Compound, Space group, Functional, Remark, Result
monoclinic Ta2Ti2CN3, Pm, MACE-MPA-0 (machine-learned potential), -, heat of formation -1.02 eV per atom
tetragonal lead metatantalate (PbTa2O6), P4/mmm, r²SCAN, doubtful, directional harmonic mean hole mass ⟨1/m_h*⟩⁻¹ 1.017 m_e